DFT results

SiSn (Fmmm) by mBEEF => N(E) within ~0.4 eV of EF 0.083 states/eV per atom
tetragonal SiS2 (I-42d, #122) by PBEsol+D3(BJ) => calculated largest spacing between adjacent energy levels near the Fermi level 3.055 eV, calculated energy gap between occupied and unoccupied states 3.055 eV
Ta5WC6 (C2/m, #12), point defect Si_C (next to 4 Ta and 2 W), 1 of 18 replaced by GGA-PBEsol (remark: doubtful) => substitution energy E_sub 3.1 eV
Ti3Nb2 (I4/mmm, #139) by r²SCAN => enthalpy of formation 0.1 eV per atom
WTiMo2Te8 (P-6m2), neutral W vacancy, 48-atom cell, from the pure elements by r2SCAN+rVV10 => E_f 2.6 eV
CaCu6O8 (Fm-3m, #225), point defect H_i⁰, 30-atom supercell by GGA-PBEsol => N(E) within ~0.4 eV of EF 0.444 states/eV per atom
vacancy-ordered double perovskite Rb2ZrCl6, point defect v_Zr⁰, 36-atom supercell, referenced to the pure elements by r²SCAN => E_f 14.9 eV
Y2GeCl2 (P-3m1, #164), nanosheet, 2L by r2SCAN+rVV10 => calculated direct gap Eg,dir 0.748 eV
Y3PdIn2Al3 (P31m, #157), point defect B_i⁰, 27-atom supercell, referenced to the pure elements by PET-OMat-S (machine-learned potential) => E_f 1.4 eV
(001) B1 InSe surface, 14.5 Å thick film by HSE => calculated band gap Eg 0.0 eV [measured: bulk InSe (ε and β): band gap = 1.25 eV (298 K, direct, approximate)]
(100) LaRu2Ge2 surface (I4/mmm, #139), 6.4 Å thick film by TM => WF 4.1 eV
Sr2PdAg (P4/mmm, #123), point defect La_Sr, 1 of 16 replaced by GGA-PBEsol => substitution energy E_sub -0.3 eV
Nb3CN2 (P2_1, #4), point defect H_N (site 1 of 2), 1 of 8 replaced by GGA-PBEsol => substitution energy E_sub 2.4 eV
Ga2Te5 (I4/m), Pd substituting for Ga, 1 in 8 by PBEsol+DMFT => maximum dynamically screened moment of a d shell in the paramagnetic state 0.086 μB, maximum short-time (τ = 0) d-shell moment 0.650 μB
BaSrGe3 (Cmcm) by GGA-PBEsol => volume 27 Å³ per atom
Zr3Ga3Al, (100) surface slab, ca. 10 Å thick, in the ordered crystal's own setting, outermost Al sites occupied by Cd by r²SCAN => WF 3.9 eV